{"formula": "orthorhombic CaRh₂O₄", "sg": "Pnma", "xc": "HSE06", "calculated band gap [eV]": 2.8}
{"formula": "FeCo5Ga2", "sg": "I4/mmm", "xc": "r2SCAN+rVV10", "remark": "69% if the elements aren't told apart", "share of the equilibrium shape on its main form of face [%]": 37}
{"formula": "AuHg8As15", "sg": "Cm", "xc": "r2SCAN+rVV10", "energy of formation [eV per atom]": 0.1}
{"formula": "monoclinic SrCu₃Si₂", "sg": "C2/m", "xc": "r2SCAN", "density [g/cm³]": 5.55, "energy above competing phases [meV/atom]": 54, "cohesive energy [eV/atom]": 4.08, "states at Fermi level [per eV per atom]": 0.40}
{"formula": "orthorhombic Mg₃Pt₅", "sg": "Cmmm", "xc": "r2SCAN+rVV10", "shear modulus [GPa]": 77, "Young's modulus [GPa]": 202}
{"formula": "Cs3AuSi4", "sg": "Pmmn", "xc": "r2SCAN", "calculated band gap [eV]": 1.0}
{"formula": "monoclinic SrSb₂P", "sg": "C2/m", "xc": "r2SCAN+rVV10", "calculated band gap [eV]": 0.0}
{"formula": "tetragonal YNiRuSi₂", "sg": "I-4m2", "xc": "r2SCAN", "volume [Å³ per atom]": 16}